Simulation summary

BaYCuTe2S (Cmcm) | r2SCAN + spin-orbit coupling (remark: The undoped crystal's own electrons and holes change the coefficient by 10 μV/K or more up to 10¹⁹ per cm³ at 900 K, and the second set's often at heavier doping and lower temperature too. Those values hang on the gap, and on giving electrons and holes the same relaxation time. r2SCAN usually makes a gap too narrow. HSE06 gives these bands a gap of 1.06 eV) | intrinsic Seebeck coefficient along the c axis at 300 K: -386 μV/K
triclinic BaAu$_{2}$SnSe$_{3}$S (P1) | HSE06 + spin-orbit coupling | Seebeck coefficient S of the undoped material at 600 K: -19 μV/K